First-principles data

At the PBEsol level, an atomically thin sheet of In6TeS5 (remark: doubtful: the cell and its end members may not have kept one structure) shows a mixing energy relative to isostructural InTe and InS sheets of 7.594 meV per atom.

At the LAK level, a H_i^× center in tetragonal Zr3TiO8 in #121 (calculated in a cell of 24 atoms) shows a calculated widest band gap in the vicinity of the Fermi level of 3.704 eV and a calculated HOMO-LUMO gap of 0.169 eV.